Simulation summary

LDA gives Mo4SeTe7 (space group P3m1, No. 156) (under biaxial strain of -3.6% in the (0001) plane) a strain energy E_s of 36.80 meV atom⁻¹ and an average in-plane stress (σ_xx + σ_yy)/2 (tensile > 0) of -7.334 GPa.
r2SCAN predicts that Zn2Hg2SSe3 (space group P3m1, No. 156) (under biaxial strain of +0.8% in the (0001) plane) has a volume of 25.4 Å³/atom.
PBEsol+D3 predicts that Rb2MgCdF6 (space group Fm-3m, No. 225) has a bulk modulus of 68 GPa.
HSE06 gives InB3N4 (space group Amm2) (+1.5% biaxial strain in the (010) plane, other dimensions held) a theoretical smallest direct gap of 2.070 eV, a m_h* (harmonic average over directions) of 0.747 m_e, a strain energy E_s of 8.379 meV atom⁻¹ and an average in-plane stress (σ_xx + σ_yy)/2 (tensile > 0) of 9.178 GPa.